Calculated properties

r2SCAN gives a V_O–2H complex near the HfSiO4/Si(001) interface (0.4 Å into amorphous HfSiO4 from interface 1, the upper Si(001) face against HfSiO4) (remark: one site in one model; shallow levels aren't counted; the passivant doesn't stay bonded at the defect; its depth differs with its charge) a stable charge with the Fermi level at the VBM of Si of 2 e and a stable charge with the Fermi level at the CBM of Si of 0.00 e.
r2SCAN gives interstitial oxygen near the interface between Al2O3 and Si(001) (0.5 Å into the amorphous Al2O3 from interface 2, the lower (001) face of Si against Al2O3, bonded to 2 Si at charge 0, bonded to 3 Al at charge -2) (remark: one site in one model; shallow levels aren't counted; includes a wider rearrangement of the stack; the defect moves or rebonds away from this site; its depth differs with its charge) a stable charge with the Fermi level at the VBM of Si of 0.00 e and a stable charge with the Fermi level at the CBM of Si of -2 e.
TASK gives a Si vacancy near the interface of nitrided SiO2 on Si(110) (2.7 Å into the Si from interface 1, at a site bonded to 4 Si) (remark: one site in one model; shallow levels aren't counted; a nearby site is lower; a lower state of another sort isn't counted; the defect moves or rebonds away from this site; includes a wider rearrangement of the stack; its rebonding leaves an atom further out short of a bond) a stable charge with the Fermi level at the VBM of Si of 1 e and a stable charge with the Fermi level at the CBM of Si of 0.00 e.
r2SCAN predicts that N-for-Si substitution near the Si3N4/Si(001) interface (distance from interface 2 into the Si: 9.0 Å) (remark: one site in one model; shallow levels aren't counted) has a stable charge with the Fermi level at the VBM of Si of 0.00 e and a stable charge with the Fermi level at the CBM of Si of -1 e.